Computed values

r²SCAN predicts that the MgSnP2 (120) surface [Pna2_1] has a surface energy per unit area of 0.7 J/m².

r²SCAN predicts that the Ta3Re2C (110) surface [P4_132] has a surface energy per unit area of 2.9 J/m².

r2SCAN+rVV10 gives the Hg2CdZn2Be3Te8 (102) surface [P-4] a surface energy per unit area of 0.4 J/m².

r²SCAN predicts that Ag2InBSe4 [I-4] has a ΔEf of -0.3 eV/atom.

r²SCAN predicts that Ti2MnFe3Si2 [R3m] has an average volume per atom of 11 Å³/atom.

r2SCAN+U predicts that Co2Sc3AlO8 [P4_332] has a ΔEf of -3.0 eV/atom.

r2SCAN+U+rVV10 gives the (110) surface of Fe(NO3)2 [C2/c] a surface energy per unit area of 0.3 J/m².

r²SCAN gives KY4Ge5 [Cmcm] a ΔEf of -0.8 eV/atom.

r²SCAN predicts that the Tc3CoGe4 (10-11) surface [R3] (slab: large) has an energy of nitrogen adsorption with the regularized-restored SCAN (r²SCAN) functional of -0.39 eV, an energy of oxygen adsorption with the regularized-restored SCAN (r²SCAN) functional of -0.41 eV and an E_ads(N) − E_ads(O) (r2SCAN) of 0.03 eV.

HSE06 gives Cs3HI2 [Amm2] a calculated Eg of 3.7 eV.

HSE06 gives Zr2N2Te [I4/mmm] a calculated Eg (direct) of 1.85 eV and a calculated band gap with SOC of 0.33 eV.

r²SCAN gives Cu3Au4Al7O14 [R-3m] an average volume per atom of 11 Å³/atom.

r²SCAN predicts that Sr23O22(O2)2 [P4/mmm] has a ΔEf of -2.8 eV/atom.

r2SCAN+rVV10 predicts that the GeSi2O6 (011) surface [Pbcn] (against: GaAs) (remark: about 0.8 eV less on a face of like energy) has a semilocal ionisation potential IP = E_vac − EV of 7.99 eV and an electron affinity Eea calculated with a semilocal XC functional of 3.21 eV.

band alignment in G0W0 (on r2SCAN's bands) predicts that the (110) surface of CaPb2MgTe2O12 [I41md] has an ionization energy (G0W0) of 9.10 eV and an E_vac − E_CBM (G0W0, most stable face) of 6.95 eV.

r²SCAN predicts that EuSn(BO3)2 [R-3] has a mass per unit volume of 5.41 g/cm^3 and a cohesive energy Ec of 6.07 eV/atom.

HSE06 gives rhombohedral lanthanum oxyfluoride a calculated Eg of 5.8 eV.

r2SCAN+rVV10 predicts that Sr4SnTeSe [I2_12_12_1] has a bulk modulus K of 26 GPa.

a learned potential, on a structure that the potential relaxed and DFT didn't gives Ta3WNi2 [Cmmm] a volume of the MLFF-optimized structure without DFT optimization of 15.05 Å³/atom, an energy of formation ΔEf from a machine-learned interatomic potential at the geometry optimized with that potential rather than DFT of -0.133 eV/atom and a MLIP energy above competing phases (MLIP-relaxed structure, no DFT relaxation) of 79 meV/atom.

r²SCAN gives the HfW7 (011) surface [C2/m] an E_vac − EF of 4.7 eV.

r2SCAN+U predicts that SrBi2O4 [C2/m] has an average volume per atom of 19 Å³/atom.

r²SCAN predicts that the (133) surface of Nd2Ru5B4 [Fmmm] has a surface energy per unit area of 2.0 J/m².

r²SCAN gives Zr3Pt2CuIn2Sb [I-4m2] (temperature: 300, doping: 20) a Fermi surface complexity factor at room temperature for an electron concentration of 10²⁰ cm⁻³ of 1.6, a best-to-worst-axis S²σ ratio at room temperature, at the electron concentration that maximises the best-axis S²σ of 10.7, a p-type Fermi surface complexity factor Nv*K* at 10²⁰ cm⁻³ and 300 K of 1.8 and a ratio of the maximum p-type power factor along the best axis to the worst-axis power factor at the same carrier concentration and 300 K of 1.9.

r²SCAN predicts that Hf3RuSi3 [Cmcm] has an average volume per atom of 16 Å³/atom.

r2SCAN+rVV10 predicts that SnAs7 [R-3m] has a net magnetic moment μ of 0.0 μ_B/atom.

r²SCAN gives Ti2V5W2HgCd4 [P4/mmm] (NM calculation) an average volume per atom of 17 Å³/atom.

GGA-PBEsol predicts that the MoRe2B (011) surface [Cmcm] has a surface energy per unit area of 3.6 J/m².

r²SCAN gives Sr3AlP3 [P6_3/m] a mass per unit volume of 3.02 g/cm^3 and a cohesive energy Ec of 3.93 eV/atom.

r2SCAN+U+rVV10 gives BaNi3Co2O10 [Cmcm] (NM calculation) a ΔEf of -1.2 eV/atom.

r²SCAN gives CsZr18Se4S12 [Cmmm] a net magnetic moment μ of 0.0 μ_B/atom.

r2SCAN+rVV10 gives KBeAs [P4/nmm] a ΔEf of -0.5 eV/atom.

r²SCAN gives SrZn3Ti4O12 [Im-3] a bulk modulus K of 219 GPa.